First-principles data

[transition-state theory on HSE06-D3(BJ)//r2SCAN+rVV10] amorphous Si3N4 with 4.3 NH2 and 4.3 NH per nm², reaction N-H* + MoCl5 → N-MoCl4* + HCl at a full inhibitor layer of benzoic acid (bound by PhCOOH + NH2* → C7H5O2* + NH3; 4.3 per nm²), less one molecule per cell,, 1.16 nm² cell, gas at 10 Pa (remark: not checked against measurements; its edge-sharing tetrahedra may be unusually reactive; one patch of a glass that a learned potential made; the slab has a lower form; with estimated vibrations): base-10 logarithm of the reverse rate coefficient in s⁻¹ at 400 °C = 8.7, log10 of the reaction probability at 400 °C = -15.6
[RPBE//rev-vdW-DF2] Ta(NH2)F* → TaF* + NH2* on the N-terminated ε-TaN(10-11) surface (remark: this method puts whole depositions too far uphill): reaction energy with each species adsorbed separately = -0.05 eV
[RPBE] the Σ21 (4-21)[11-2] symmetric tilt grain boundary in CsCl-type RhAl (remark: not checked against measurements): separation energy = 2.46 J/m2
[PBE0-D3(BJ)] gas-phase reaction CoCp(chd) + NH3 → Co(NH2)(chd) + CpH, chd: 1,3-cyclohexadiene: size of the imaginary frequency along the reaction coordinate at the transition state = 562 cm-1, R_TS(N-H) for bond breaking = 1.599 Å, R_TS(Co-C) for bond breaking = 3.031 Å, internuclear distance of the partially formed C-H bond in the activated complex = 1.211 Å, internuclear distance of the partially formed Co-N bond in the activated complex = 1.892 Å
[LAK on r2SCAN geometries] Nb-doped In2O3 (Ia-3, 9.5×10²⁰ cm⁻³, 3.12% of In sites substituted), ordered array of neutral impurities, 6 nearest-neighbor O, pure host's r2SCAN lattice, local symmetry 2, spin-orbit coupling neglected (remark: not checked against measurements; another form is close in energy, and other methods may prefer it): unfolded spectral weight at the Fermi level = 59 %, proportion of the band's wavefunction weight on Nb sites at E = E_F = 22 %, projection of the pristine host band onto the atom the dopant replaces, at the Fermi surface = 1.7 %
[ωB97X-D3(BJ)] gaseous MoCl(CO)5, name: pentacarbonylchloromolybdenum: Mo–Cl separation = 2.411 Å, length of the shortest bond between central Mo and ligand C = 2.033 Å, max. central atom-ligand distance d(Mo-C) = 2.086 Å, min ∠C-Mo-C = 84 °, widest angle at molybdenum between two Mo–C bonds = 177 °, minimum C-Mo-Cl angle = 88 °
[r2SCAN on r2SCAN+rVV10 geometries] (2×2)-O_fcc/Ir(111) at θ_O = 0.25, N atom (bonded to 2 C and Si; one of 2 alike) of intact adsorbed SiMe2(NMe2)2, coverage 0.98 × 10¹⁴ cm⁻²: Bader atomic charge q(N) in the electronic ground state = -1.54 e, Bader charge of N with the core hole (hole charge included) = -1.35 e, gain in QTAIM electron population of the adsorbate due to the core hole (exaggerates the charge transfer) = 0.53
[BEEF-vdW on rescaled rev-vdW-DF2 geometries] Si-terminated PtSi(011) surface with one Si atom at 3.1 Å depth replaced by Br, indices refer to a cell with b < a < c (remark: the same calculation in rev-vdW-DF2 missed its lab check on pure metals): substitution energy of Br for Si (Br referenced to gas-phase HBr minus ½ H2, Si to solid Si) = 3.35 eV, energy change on moving the impurity to this site from an equivalent site 5.1 Å below the surface = 0.16 eV
[r2SCAN-D4//ωB97X-D3(BJ)] the gas-phase ion-pair formation e⁻ + NbCl4(SMe) → NbCl3(SMe)⁺ + Cl⁻ + e⁻ (remark: not checked against measurements): thermodynamic threshold (T = 0 K) = 6.88 eV
[harmonic transition-state theory on optB88-vdW//rev-vdW-DF2] the reaction SiBrCl2* → SiCl2* + Br* on Si-terminated C49-TiSi2(021) (axes a < c < b) (remark: the same calculation in rev-vdW-DF2 missed its lab check on barriers): decadic logarithm of the forward rate coefficient in s⁻¹ at 200 °C = 7.6, decadic logarithm of the forward rate coefficient in s⁻¹ at 300 °C = 8.6, decadic logarithm of the forward rate coefficient in s⁻¹ at 400 °C = 9.3, log10 of the reverse reaction rate per site in s⁻¹ at unit coverages and 300 °C = 3.3
[r2SCAN+rVV10] monoclinic P21/c phase of Hf0.25Zr0.75O2 with 1.56% uncompensated vacancies on the O sublattice, fully relaxed, single Zr24Hf8O63 SQS: cell angle beta = 99.1 °, cell volume per cation = 34.75 Å3
[r²SCAN] wurtzite AlN with Mg on 8.33% of the cation sites and Si on 8.33% of the cation sites, (0001) film at +1% biaxial strain, one quasi-random Al40Mg4Si4N48 cell (remark: the same calculation in r2SCAN+rVV10 missed its lab check): high-frequency relative permittivity ε_∞ perpendicular to c = 4.23, high-frequency dielectric constant parallel to the c axis = 4.41
[HSE06 on r2SCAN+rVV10 geometries] substrate-free film of 3 cation layers cut parallel to (0001) from a wurtzite-type ZnO crystal (P63mc), (2×2) surface cell of 36 Å², F⁻ added to the positive face and H⁺ to the negative face, 2 of each (remark: not checked against measurements; rough, as the bare film leaves this phase): HF uptake energy of the bare film, normalised to the number of charge pairs placed on its faces (negative if favourable) = -1.457 eV
[r²SCAN] H_O in a-InGaZnO4 (cooling rate 270 K/ps), mean value over the sites (remark: a learned potential made the glass; not checked against measurements; leaves out levels buried in the valence band, so may be too shallow; some of its traps are shallow in r2SCAN, and may ionise in a larger cell): occupied KS defect level relative to the CBM, charge state -1 = -0.29 eV
[LDA on r2SCAN+rVV10 geometries] unsupported (100) nanosheet comprising 6 cationic layers of antipolar Pbca-HfO2, indexed with a = 10.0 Å, b = 5.2 Å, c = 5.0 Å, 2 × (O → NH) per 26 Å² on each surface (remark: not checked against measurements): surface formation energy (mean of both faces, relative to the crystal and free NH3 and H2O at 0 K) = 3.06 J/m2, energy with respect to the bulk monoclinic (P21/c) phase and isolated NH3 and H2O molecules at 0 K = 866.5 meV per cation, total energy of the corresponding bulk phase relative to the bulk m-phase (P21/c) = 28.9 meV per cation, energy of reaction of the bare film with NH3 to release H2O, per O replaced by NH (exothermic if negative) = 0.734 eV
[r²SCAN] Al-for-Ni substitution in amorphous Ni50Zr50, averaged over the different sites (remark: a learned potential made the glass): Bader charge of Al = -0.56 e, V_Bader(Al) = 18.6 Å3, local magnetic moment of Al = 0.0 Bohr magnetons, d_min(Al–X), X = any neighbouring atom = 2.54 Å
[PBEsol ΔSCF on r2SCAN+rVV10 geometries] TiN(100) (clean surface), O atom (bonded to C and Al, and to Ti of the surface) of intact adsorbed AlMe2(OiPr), coverage 0.86 × 10¹⁴ cm⁻² (remark: its lab check passed, but had no case like this; the hole is probably overscreened in this small cell): O 1s core-level binding energy (CLBE, Fermi-level reference, aligned to one measured peak) = 532.42 eV
[scalar-relativistic r2SCAN] free pair of neutral carbon and sulfur atoms, putative electronic ground state (remark: the basis may hold a barely bound electron too tightly): highest occupied molecular orbital energy at a separation of 0.15 Å = -0.92 eV
[r2SCAN-D4//ωB97X-D3(BJ)] gas-phase dissociative ionization e⁻ + TiCp2Me → TiCp2 + CH3⁺ + 2 e⁻ (remark: not checked against measurements): thermodynamic threshold (T = 0 K) = 12.22 eV
[transition-state theory on optB88-vdW//r2SCAN+rVV10] bare W(110), MoOCl4 adsorbed on a full inhibitor layer of ethanol (bound by EtOH → C2H5O* + ½ H2; 6.7 per nm²), 1.48 nm² cell, gas at 10 Pa (remark: not checked against measurements; each molecule is taken to wait as the bound ion; the adsorbed precursor is ionized, so this holds only at about one per cell; with estimated vibrations): lg θ_eq for molecular adsorption at 400 °C, with no reactions considered = 0.0
[one-shot HSE06 on r2SCAN+rVV10 orbitals and geometries] a free-standing (0001) film of 6 cation layers cut from α (corundum, R-3c) Ga2O3, indexed on a 5.0 × 5.0 × 13.4 Å cell, with 1 HF taken up on each face per 22 Å² cell (remark: not checked against measurements; sensitive to the arrangement of H): IE shift vs. bare film (from bulk E_v, avg. of both faces) = 2.52 eV
[rev-vdW-DF2//r2SCAN+rVV10] bare Pt(111), reaction MoCl5 → MoCl4* + Cl* at a full inhibitor layer of acetylacetone (enol) (bound by Hacac → C5H7O2* + ½ H2; 2.4 per nm²), less one molecule per cell,, 1.67 nm² cell (remark: not checked against measurements; its electronic state is in doubt): activation barrier from the adsorbed state = 0.30 eV
[B2GP-PLYP-D3(BJ)//ωB97X-D3(BJ)] the gas-phase dissociative ionization e⁻ + In(O)Me → InMe + O⁺ + 2 e⁻ (remark: not checked against measurements): thermodynamic threshold (T = 0 K) = 17.10 eV
[r²SCAN] Σ33 (225)[1-10] symmetric tilt grain boundary in diamond-cubic Si (remark: from thin grains and few k-points, so it can be tenths of an eV off): calculated band gap E_g = 0.93 eV
[HSE06] B20 RuSi, interstitial Cu (Cu_i) (remark: this charge state isn't settled): d_min(Cu–Si), q = -1 = 2.08 Å
[r2SCAN+rVV10] polar orthorhombic ZrO2 (space group 29) with cation-site La at 6.25% and compensating O vacancies on 1.56% of the O sublattice, (111) thin film under 0% biaxial strain, one quasirandom Zr30La2O63 supercell (remark: not checked against measurements): cell length a = 5.297 Å, b lattice parameter = 5.088 Å, lattice constant c = 5.134 Å
[scalar-relativistic Hartree-Fock] an isolated pair of neutral Na and P atoms, lowest electronic state found, relative to the separate atoms (remark: not checked against measurements): interaction energy at a separation of 1.4 Å = 12.03 eV, interaction energy at a separation of 1.5 Å = 9.315 eV, interaction energy at a separation of 1.6 Å = 6.972 eV, interaction energy at a separation of 1.8 Å = 3.575 eV, interaction energy at a separation of 2 Å = 1.699 eV, interaction energy at a separation of 2.2 Å = 0.507 eV
[RPBE on rescaled r2SCAN geometries] cubic RhSi (P213), free-standing wire, 0.84 nm across and running along [100],, 20-atom Rh10Si10 repeat unit (remark: not checked against measurements): energy per atom relative to the bulk crystal at 0 K = 0.562 eV/atom, energy relative to bulk, normalised to the nominal surface area (T = 0 K) = 1.43 J/m2
[ωB97M-V//ωB97X-D3(BJ)] gas-phase dissociation 1,4-C6H4F2 → C6H3F2 (SMILES Fc1[c]cc(F)cc1) + H, parent molecule: 1,4-difluorobenzene (remark: not checked against measurements): dissociation energy at 0 K = 4.96 eV
[HSE06] GaN, interstitial O (O_i), charge-neutral: d_NN(O–N) = 1.44 Å, bond-stretching force constant k between O and its nearest N neighbor = 28.0 eV/Å², d_NN(O–Ga) = 1.81 Å, bond-stretching force constant k between O and its nearest Ga neighbor = 15.9 eV/Å², d(O–Ga) for the 2nd closest Ga atom = 1.95 Å, radial O–Ga force constant k_r (2nd closest neighbouring Ga atom) = 7.1 eV/Å²
[r²SCAN] AlAs, substitutional C impurity at the As site (CAs): Bader charge on C for defect charge state q = -1 = -2.90 e
[rev-vdW-DF2] WSi2N4/WSi2N4 bilayer at 0° twist in AbBcBbA BcCaCcB registry, stacking read from the bottom up, capitals denote anions, electrostatically doped in a symmetric double-gate geometry, carrier temperature 300 K, ions clamped (remark: not checked against measurements; rough if the carriers fill a light pocket): height of the Fermi level above the top of the valence band at 3×10¹³ holes per square centimeter = -57 meV, height of the Fermi level above the top of the valence band at 1×10¹³ holes per square centimeter = -6 meV, height of the Fermi level above the top of the valence band at 0.3×10¹³ holes per square centimeter = 34 meV, Fermi energy minus conduction-band-edge energy for a 2D electron concentration of 0.3×10¹³ cm⁻² = -19 meV, Fermi energy minus conduction-band-edge energy for a 2D electron concentration of 1×10¹³ cm⁻² = 17 meV, Fermi energy minus conduction-band-edge energy for a 2D electron concentration of 3×10¹³ cm⁻² = 56 meV